Computed values

We ran rev-vdW-DF2 on incoming O atom adsorbed on Mo(110) with 10.7 CO per nm² already on the surface (1.12 nm² cell) and found that its shortest bond from adsorbate O to surface Mo is 2.02 Å.